First-principles data

With optB86b-vdW, we obtain for a substitutional Al impurity at the In site in SrMg₅In₂ (Immm, no. 71) (1 in 6) a density of electronic states g(E) within roughly 0.4 eV on either side of the Fermi level of 0.396 states/eV per atom.
With DFT (PBEsol), we obtain for a substitutional P impurity at the N site (site 3 of 5) in Ga₅AlN₅As (Cm, no. 8) (1 in 15) a density of electronic states g(E) within roughly 0.4 eV on either side of the Fermi level of 0.047 states/eV per atom.